At the PBEsol level, Cs2In2As2O(010) surface (space group C2/m, #12) (10.8-Å-thick slab) shows a conduction band minimum below the vacuum level of 3.06 eV.

At the HSE06+D3 level, a sheet of Hf3TiS8 (space group R-3m, #166) (2-layer) shows a conduction band minimum below the vacuum level of 5.32 eV.

At the rev-vdW-DF2 level, MgC2(100) surface (space group P42/mnm, #136) (15.7-Å-thick slab) shows a conduction band minimum below the vacuum level of 4.43 eV.

In the lab, AgCl (Fm-3m) shows an electron affinity of 3 eV. At the PBEsol+D3(BJ) level, AgCl(100) surface (space group P42/mnm, #136) (3.5-Å-thick slab) shows a conduction band minimum below the vacuum level of 3.75 eV.

At the r2SCAN level, a sheet of TiSnPtSe6 (space group P312) (1 layer) shows a conduction band minimum below the vacuum level of 5.37 eV.

At the HISS level, a sheet of RhTeBr shows a conduction band minimum below the vacuum level of 5.06 eV.

At the PBEsol+D3 level, Mg2CdSe2Te(100) surface (space group Cmc21, #36) (19.6-Å-thick slab) shows a conduction band minimum below the vacuum level of 3.60 eV.

At the SCAN+rVV10 level, CdHgZnSe3(010) surface (space group Cm, #8) (6.3-Å-thick slab) shows a conduction band minimum below the vacuum level of 4.25 eV.

At the r2SCAN level, Bi2S2Se(010) surface (space group Immm, #71) (5.5-Å-thick slab) shows a conduction band minimum below the vacuum level of 3.87 eV.

At the HISS+SOC level, the (100) surface of In5GaSb6 (space group C2) (6.8 Å film) shows a conduction band minimum below the vacuum level of 4.23 eV.

According to HSE06+D3, a sheet of RhPoBr (space group C2/m) (3 layers) has a conduction band minimum below the vacuum level of 3.90 eV.

According to HSE06, Ti2Fe3Sb2(11-20) surface (space group R3m, #160) (8.3-Å-thick slab) has a conduction band minimum below the vacuum level of 3.79 eV.

At the r2SCAN level, MgZn5O6(100) surface (space group C2/m, #12) (6.4-Å-thick slab) shows a conduction band minimum below the vacuum level of 3.68 eV.

At the LDA level, the (010) surface of Rb2PdO2 (space group Immm) (6.1 Å film) shows a conduction band minimum below the vacuum level of 1.02 eV.

According to PBEsol, Ag2CdGeS4(100) surface (space group I-42m, #121) (5.6-Å-thick slab) has a conduction band minimum below the vacuum level of 4.60 eV.

At the r2SCAN+SOC level, the (100) surface of YInGaN3 (space group P21) (10.6 Å film) shows a conduction band minimum below the vacuum level of 4.23 eV.

According to r2SCAN, double perovskite Sr2InNbO6(010) surface (space group P21/c, #14) (8.6-Å-thick slab) has a conduction band minimum below the vacuum level of 3.11 eV.

According to optPBE-vdW, Cs2TeCl4I2(101) surface (space group I4/mmm, #139) (18.8-Å-thick slab) has a conduction band minimum below the vacuum level of 3.88 eV.

According to LDA, MgHg2SSe2(010) surface (space group Cmc21, #36) (10.9-Å-thick slab) has a conduction band minimum below the vacuum level of 4.84 eV.

According to PBEsol, MgB2S4(101) surface (space group I4/m, #87) (12.3-Å-thick slab) has a conduction band minimum below the vacuum level of 3.82 eV.

According to HSE06, the (100) surface of Pb5Se2Te3 (space group Immm) (6.7 Å film) (remark: doubtful: the cells may differ in a second way, such as a distortion that only some of them made, so their differences needn't come from the stated change) has a conduction band minimum below the vacuum level of 4.01 eV.

As measured, GaP (F-43m) has an electron affinity of 3.61 eV. According to HSE12, GaP(001) surface (space group P42/mnm, #136) (7.7-Å-thick slab) has a conduction band minimum below the vacuum level of 3.64 eV.

At the PBEsol+D3 level, a sheet of GaAlSeS (space group P3m1, #156) (number of layers: 1) (remark: doubtful) shows a conduction band minimum below the vacuum level of 3.58 eV.

At the r2SCAN level, MgPb3SnS5(11-20) surface (space group R3m, #160) (6.1-Å-thick slab) shows a conduction band minimum below the vacuum level of 3.82 eV.